Simulation summary

## layered lithium cobalt oxide, neutral Vac_Co, 28-atom cell, μi = μi(pure element)
DFT-PBEsol results
formation energy E_f: 2.37 eV

## TiPtSi (F-43m), Au substituting for Pt, 1 in 8
DFT-PBE results
unit cell dimension a: 5.911 Å
average of the 8 shortest interatomic distances from the doping site: 2.602 Å
change in average atomic volume: 0.796 %